transition-state theory on r2SCAN+rVV10 predicts that (ethylcyclopentadienyl)(pyrrolyl)ruthenium adsorbed on a full inhibitor layer of aniline (bound by aniline → C6H6N* + ½ H2; 4.5 per nm²), less one molecule per cell, on bare TiN(100) (1.78 nm² cell) (remark: not checked against measurements; with estimated vibrations) has a log10 k_des (k_des in s⁻¹) for desorption of the intact molecule at 150 °C of 11.9.